SrBi5O9 (P1) by r²SCAN+rVV10 → elastic constant C<sub>45</sub> 5.2 GPa, elastic constant C<sub>46</sub> -2.5 GPa, elastic constant C<sub>56</sub> 8.7 GPa
La<sub>2</sub>Rh<sub>2</sub>PtSi<sub>3</sub> (Amm2) by r²SCAN → elastic constant C<sub>44</sub> 64.2 GPa, elastic constant C<sub>55</sub> 67.9 GPa, elastic constant C<sub>66</sub> 87.6 GPa
C<sub>3</sub>H<sub>3</sub>CuN<sub>2</sub> (P2<sub>1</sub>/c) by r²SCAN+rVV10 → elastic constant C<sub>44</sub> 9.4 GPa, elastic constant C<sub>55</sub> 3.3 GPa, elastic constant C<sub>66</sub> 3.9 GPa, elastic constant C<sub>15</sub> 3.8 GPa, elastic constant C<sub>25</sub> -2.5 GPa, elastic constant C<sub>35</sub> -1.1 GPa
Ta<sub>4</sub>Nb<sub>4</sub>Mo (I4/mmm) by r²SCAN → elastic constant C<sub>11</sub> 300 GPa, elastic constant C<sub>12</sub> 151 GPa, elastic constant C<sub>13</sub> 142 GPa, elastic constant C<sub>33</sub> 307 GPa, elastic constant C<sub>44</sub> 36.2 GPa, elastic constant C<sub>66</sub> 36.3 GPa